First-principles data

When α-CoSO4 (+2.4% biaxial strain in the (100) plane) is calculated with SevenNet-0 (machine-learned potential), the strain-induced change in total energy is 3.241 meV per atom and the average in-plane normal stress (+ tensile, − compressive) is 1.879 GPa.
When CrMoN2 (No. 156) (+0.75% shear strain between [11-20] and [0001]) is calculated with SevenNet-0 (machine-learned potential), the strain-induced change in total energy is 0.064 meV per atom and the τ_shear is 0.276 GPa.
We ran PET-OMat-S (machine-learned potential) on ordered Ga0.25Al0.75N (No. 215) (+1.6% biaxial strain in the (001) plane) and found that its strain-induced change in total energy is 4.849 meV per atom and its average in-plane normal stress (+ tensile, − compressive) is 4.332 GPa.
We ran PET-OMat-S (machine-learned potential) on pyrochlore-type La2Zr2O7 (+0.5% uniaxial strain along [111]) and found that its strain-induced change in total energy is 0.243 meV per atom and its longitudinal stress in uniaxial tension (+) or compression (−) is 1.070 GPa.